Computed values

Within r2SCAN+rVV10, the niobium telluride Nb3Te4 in P63/m (at 300 K) (remark: metallic, and in good metals electrons carry most of the heat; the lattice part leaves out scattering by electrons, so may be too high) is found to have an electronic thermal conductivity by Wiedemann Franz at 300 K (r2SCAN) of 1.6 W/(m K), a lattice thermal conductivity (a) of 2.2 W/(m K), a lattice thermal conductivity (b) of 2.2 W/(m K) and a lattice thermal conductivity (c) of 4.8 W/(m K). Within DFT (r2SCAN), the hafnium germanide Hf2Ge in I4/mcm (at 300 K) (remark: metallic, and in good metals electrons carry most of the heat; the lattice part leaves out scattering by electrons, so may be too high) is found to have an electronic thermal conductivity by Wiedemann Franz at 300 K of 31 W/(m K), a lattice thermal conductivity of 20 W/(m K), an isotopically pure lattice thermal conductivity of 22 W/(m K), a lattice thermal conductivity in 100 nm grains of 10 W/(m K), a lattice thermal diffusivity of 9.8 mm²/s, an isochoric heat capacity of 2.06 MJ/(m³ K) and a heat capacity weighted anharmonic linewidth percent of frequency of 0.31. Within DFT (r2SCAN), MnP-type PdSi in Pnma (at 300 K) (remark: metallic, and in good metals electrons carry most of the heat; the lattice part leaves out scattering by electrons, so may be too high) is found to have an electronic thermal conductivity by Wiedemann Franz at 300 K of 49 W/(m K), a lattice thermal conductivity (a) of 7.0 W/(m K), a lattice thermal conductivity (b) of 6.1 W/(m K) and a lattice thermal conductivity (c) of 6.8 W/(m K). A15 Mo3Al in Pm-3n (at 300 K) was studied in DFT (r2SCAN) (remark: metallic, and in good metals electrons carry most of the heat; the lattice part leaves out scattering by electrons, so may be too high), where its electronic thermal conductivity by Wiedemann Franz at 300 K equals 34 W/(m K), its lattice thermal conductivity equals 51 W/(m K), its isotopically pure lattice thermal conductivity equals 69 W/(m K), its lattice thermal conductivity in 100 nm grains equals 21 W/(m K), its lattice thermal diffusivity equals 21 mm²/s, its isochoric heat capacity equals 2.45 MJ/(m³ K) and its heat capacity weighted anharmonic linewidth percent of frequency equals 0.33. As measured, it has a thermal conductivity of 32.1 W/(m K). zirconium dodecaboride in Fm-3m (at 300 K) was studied in DFT (r2SCAN) (remark: metallic, and in good metals electrons carry most of the heat; the lattice part leaves out scattering by electrons, so may be too high), where its electronic thermal conductivity by Wiedemann Franz at 300 K equals 36 W/(m K), its lattice thermal conductivity equals 12 W/(m K), its isotopically pure lattice thermal conductivity equals 13 W/(m K), its lattice thermal conductivity in 100 nm grains equals 9.5 W/(m K), its lattice thermal diffusivity equals 4.5 mm²/s, its isochoric heat capacity equals 2.72 MJ/(m³ K) and its heat capacity weighted anharmonic linewidth percent of frequency equals 2.3.